Calculated properties

thermal ALD of MoSi2 on Si-terminated hexagonal MoSi2(10-11) from MoO2Br2, then SiH2I2, doses: 10 Pa for 2 s then 100 Pa for 10 s, with 5 s purges by a mean-field microkinetic model on optB88-vdW//rev-vdW-DF2 (worse than guessing on published processes) (remark: this model missed its lab check; some by-products' volatility is assumed; saturation is unsure, as dense layers rebuild the surface; no growth of MoSi2, with solid SiO2 favoured; that may be false, as this functional puts deposition too far uphill; not yet steady) => net GPC (Mo, 200 °C) 0.00 atoms/nm², net GPC (Si, 200 °C) 0.00 atoms/nm², net GPC (Mo, 300 °C) 0.00 atoms/nm², net GPC (Si, 300 °C) 0.0081 atoms/nm²
thermal ALD process for Mo₅Si₃ with MoF₅ as the first precursor and SiH₃Cl as the second reactant on Si-terminated Mo₅Si₃(110), doses: 10 Pa for 2 s then 100 Pa for 10 s, with 5 s purges by a mean-field microkinetic model on RPBE//rev-vdW-DF2 (worse than guessing on published processes) (remark: this model missed its lab check; growth from the precursor alone may be false; some by-products' volatility is assumed; saturation is unsure, as dense layers rebuild the surface; no growth of Mo5Si3; that may be false, as this functional puts deposition too far uphill; the amount may depend on the film's assumed reach) => net GPC (Mo, 300 °C) 0.00 atoms/nm², net GPC (Si, 300 °C) 0.00 atoms/nm²
thermal ALD of Mo on Mo(111) using MoOCl₄ and Al(CH₃)₃, doses: 10 Pa for 2 s then 100 Pa for 10 s, with 5 s purges by a mean-field microkinetic model on r2SCAN+rVV10//rev-vdW-DF2 (worse than guessing on published processes) (remark: this model missed its lab check; a real surface may go on oxidising; saturation is unsure, as dense layers rebuild the surface; self-limited growth, with solid C favoured) => net GPC (Mo, 300 °C) 0.64 atoms/nm²
thermal ALD of Mo2N on Mo/N-terminated β-Mo2N(001) from MoH2Cp2, then (CH3)3CNH2, doses: 10 Pa for 2 s then 100 Pa for 10 s, with 5 s purges by a mean-field microkinetic model on rev-vdW-DF2 (worse than guessing on published processes) (remark: this model missed its lab check; the model lacks some of a nitride's states, so a lack of growth may be false; the precursor already loosens a ligand as it lands; the model has no sink for the precursor's carbon, so any that stays limits growth; no growth of Mo2N, with solid C favoured; that may be false, as this functional puts deposition too far uphill) => net GPC (Mo, 400 °C) 0.00 atoms/nm², net GPC (N, 400 °C) 0.00 atoms/nm²